compound & symmetry & case & method & remark & result & measured \\
\hline
enstatite (MgSiO3) & - & - & DFT-r2SCAN & - & density 3.21 g cm⁻³; formation energy ΔEcp relative to the most competing phases -6 meV atom⁻¹; cohesive energy per atom 6.05 eV atom⁻¹ & density 3.2 g/cm³ (enstatite, 298 K) \\
chalcopyrite TlCuS2 & #122 & - & r2SCAN+rVV10 & - & net magnetization 0.0 Bohr magnetons per atom & - \\
scandium titanium oxide (Sc2Ti2O7) & #12 & - & DFT-r2SCAN & - & hole polaron level above the VBM 1.92 eV; EST(h⁺) 0.692 eV & - \\
ZnSnAsP & I212121 & (011) surface & DFT-r2SCAN & - & surface formation energy 0.7 J/m² & - \\
copper zinc gallium telluride (CuZn2GaTe4) & #121 & - & DFT-HSE06 & - & calculated band gap Eg 1.7 eV & - \\
V2GaN & P63/mmc & (10-12) surface & DFT-r2SCAN & - & work function Φ 3.8 eV & - \\
MgAu2Ga intermetallic & #194 & (10-12) face & the study of adsorption in HSE06 (starting from r2SCAN's structures) & - & ΔE_ads(CO) at the HSE06 level -0.40 eV & - \\
copper indium oxide (Cu2InO4) & #88 & (112) face & DFT-r2SCAN & may be polar & surface formation energy 1.4 J/m² & - \\
MnTi15S32 & Cm & - & DFT-r2SCAN & - & density 3.17 g cm⁻³; formation energy ΔEcp relative to the most competing phases 21 meV atom⁻¹; cohesive energy per atom 4.93 eV atom⁻¹ & - \\
ScFeCo2 intermetallic & #166 & (10-11) face & DFT-r2SCAN & - & surface formation energy 2.2 J/m² & - \\
10H-ZnS & P63mc & - & the study of doping limits (r2SCAN, against HSE06's band edges) & - & n-type doping limit below the conduction band minimum 0.16 eV; Fermi-level limit for hole doping, measured upward from the top of the valence band -0.32 eV & - \\
Mn24Ni5 intermetallic & #5 & (001) face & RPBE & relaxed again into space group I-43m, with a volume 13% smaller than its try's & Ead of N using RPBE -1.11 eV & - \\